Calculated properties

According to a mean-field microkinetic model on rev-vdW-DF2 (worse than guessing on published processes), thermal atomic layer deposition of MoSi2 from Mo(C6H6)2 followed by Si2H6 on the Mo/Si-terminated (110) surface of tetragonal MoSi2 (doses: 10 Pa for 2 s then 100 Pa for 10 s, with 5 s purges) (remark: this model missed its lab check; the model has no sink for the precursor's carbon, so any that stays limits growth; no growth of MoSi2; that may be false, as this functional puts deposition too far uphill) has a net Mo growth per cycle (100 °C) of 0.00 atoms/nm² and a net Si growth per cycle (100 °C) of 0.00 atoms/nm².

According to a mean-field microkinetic model on r²SCAN+rVV10//rev-vdW-DF2 (worse than guessing on published processes), thermal Mo ALD on Mo(111) with [MoO2(acac)2] as precursor and Al(CH3)3 as co-reactant (doses: 10 Pa for 2 s then 100 Pa for 10 s, with 5 s purges, acac: acetylacetonate) (remark: this model missed its lab check; the precursor already loosens a ligand as it lands; the model has no sink for the precursor's carbon, so any that stays limits growth; no growth of Mo, with solid Al2O3 favoured; that may be false, as this functional puts deposition too far uphill) has a net Mo growth per cycle (300 °C) of 0.00 atoms/nm².